With PBEsol, we obtain for tetragonal BaSe$_2$Te [P$\bar{4}$2$_1$m, #113] a calculated E$_{gap}$ of 1.09 eV. With HSE06, we obtain for orthorhombic Ba$_2$ZrTiO$_6$ [Cmcm, #63] (2 + 2 superlattice) a cell volume per atom of 13.6 Å³ per atom.